## a-InGaZnO₄ (cooling rate 270 K/ps), O atom (bonded to 3 In and 1 Zn; to 2 In and 2 Zn without the defect; 3.78 Å from the defect) at an O vacancy (charge +2; the missing O was bonded to 1 In, 1 Ga and 2 Zn; nearest metals Zn at 1.6 Å, In at 2.3 Å, Zn at 2.3 Å, Ga at 2.7 Å and In at 3.4 Å)
r²SCAN results
remark: not checked against measurements; a learned potential made the glass; without the cell's charged background, about 0.2 eV higher per unit of positive charge; with the core hole its sign may differ
initial-state chemical shift of the O 1s binding energy from its mean in the defect-free film: -0.33 eV
O 1s binding energy shift in the initial-state approximation, relative to the same atom without the defect: 0.12 eV

## amorphous In-Zn oxide (In:Zn = 1:3), O atom (bonded to 2 In and 2 Zn; 3.96 Å from the defect) at an O vacancy (charge 0; the missing O was bonded to 2 In and 2 Zn; nearest metals In at 1.7 Å, Zn at 2.3 Å, In at 2.5 Å, Zn at 2.6 Å and Zn at 3.1 Å)
r²SCAN results
remark: not checked against measurements; a learned potential made the glass; it may ionize in a larger cell; includes a lasting rearrangement of the glass; with the core hole its sign may differ
initial-state chemical shift of the O 1s binding energy from its mean in the defect-free film: -0.09 eV
O 1s binding energy shift in the initial-state approximation, relative to the same atom without the defect: -0.17 eV